We ran r²SCAN on BiSc<sub>2</sub>OsO<sub>8</sub> [#65] and found that its energy of formation is -2.23 eV/atom.

We ran r²SCAN on Zr5In2Ge2 [Cmce] and found that its energy of formation is -0.61 eV/atom.

When K<sub>3</sub>Np<sub>2</sub>PuTe<sub>6</sub> [#12] is calculated with r2SCAN+rVV10, the energy of formation is -1.45 eV/atom.

We ran r2SCAN+rVV10 on Fe<sub>2</sub>VS<sub>3</sub> [#11] and found that its energy of formation is -0.73 eV/atom.